| compound | system | functional | remark | result |
|---|---|---|---|---|
| polar orthorhombic (Pca21) Hf0.5Zr0.5O2 with Gd on 6.25% of the cation sites, Ge on 3.12% of the cation sites and compensating vacancies on 1.56% of the O sites | stress-free, one quasi-random Zr15Hf14Gd2GeO63 cell, single domain, axis 1 the long one and 3 along the polarization as counted from fluorite | HSE06 | not checked against measurements; functionals disagree widely | piezoelectric constant e33 -0.80 C/m² |
| polar orthorhombic (Pca21) HfO2 with La on 3.12% of the cation sites, Y on 3.12% of the cation sites and compensating vacancies on 1.56% of the O sites | stress-free, one quasi-random Hf30LaYO63 cell, single domain, axis 1 the long one and 3 along the polarization as counted from fluorite | LDA | not checked against measurements | piezoelectric constant e33 -1.56 C/m²; piezoelectric constant e31 -1.14 C/m²; piezoelectric constant e32 -1.49 C/m²; piezoelectric constant e15 -0.13 C/m²; piezoelectric constant e24 0.65 C/m² |
| Mg,Ta-codoped polar orthorhombic Hf0.5Zr0.5O2 (Pca2₁) with 6.25% Mg and 12.5% Ta on the cation sites | stress-free, one quasi-random Hf13Zr13Ta4Mg2O64 cell, single domain, axis 1 the long one and 3 along the polarization as counted from fluorite | LDA | not checked against measurements | piezoelectric constant e33 -1.60 C/m²; piezoelectric constant e31 -1.50 C/m²; piezoelectric constant e32 -1.54 C/m²; piezoelectric constant e15 -0.17 C/m²; piezoelectric constant e24 0.72 C/m² |
| Sr,W-codoped polar orthorhombic ZrO2 (Pca2₁) with 6.25% Sr and 6.25% W on the cation sites | stress-free, one quasi-random Zr28Sr2W2O64 cell, single domain, axis 1 the long one and 3 along the polarization as counted from fluorite | PBEsol | not checked against measurements | piezoelectric constant e33 -1.84 C/m²; piezoelectric constant e31 -2.09 C/m²; piezoelectric constant e32 -1.83 C/m²; piezoelectric constant e15 -0.27 C/m²; piezoelectric constant e24 0.82 C/m² |
| ZrO2 (polar orthorhombic Pca2₁) doped with Na on 6.25% of the cation sublattice and charge-balanced by vacancies on 4.69% of O sites | stress-free, one quasi-random Zr30Na2O61 cell, single domain, axis 1 the long one and 3 along the polarization as counted from fluorite | LDA | not checked against measurements | piezoelectric constant e33 -0.82 C/m²; piezoelectric constant e31 0.04 C/m²; piezoelectric constant e32 -1.45 C/m²; piezoelectric constant e15 0.19 C/m²; piezoelectric constant e24 0.70 C/m² |
| La,Y-codoped polar orthorhombic (Pca2_1) Hf0.5Zr0.5O2 with La on 6.25% and Y on 6.25% of the cation sites and compensating vacancies on 3.12% of the O sites | stress-free, one quasi-random Hf14Zr14La2Y2O62 cell, single domain, axis 1 the long one and 3 along the polarization as counted from fluorite | r²SCAN | not checked against measurements | piezoelectric constant e33 -0.81 C/m²; piezoelectric constant e31 -0.73 C/m²; piezoelectric constant e32 -1.00 C/m²; piezoelectric constant e15 0.07 C/m²; piezoelectric constant e24 0.68 C/m² |
| wurtzite Zn0.67Mg0.33O with Ca on 16.7% of the cation sites | stress-free, one quasi-random Zn24Mg16Ca8O48 cell, single domain | HSE06 | not checked against measurements | piezoelectric constant e33 1.63 C/m²; piezoelectric constant e31 -0.58 C/m²; piezoelectric constant e15 -0.39 C/m²; piezoelectric constant e31,f of a clamped film -1.68 C/m² |
| layered Y-doped Pca2₁ HfO2, Y on 12.5% of cation sites filling adjacent cation planes ⊥ b in turn, with compensating vacancies on 3.12% of O sites | stress-free, Hf28Y4O62 cell, single domain, axis 1 the long one and 3 along the polarization as counted from fluorite | PBEsol | not checked against measurements | piezoelectric constant e33 -0.99 C/m²; piezoelectric constant e31 -0.89 C/m²; piezoelectric constant e32 -1.19 C/m²; piezoelectric constant e15 0.00 C/m²; piezoelectric constant e24 0.58 C/m² |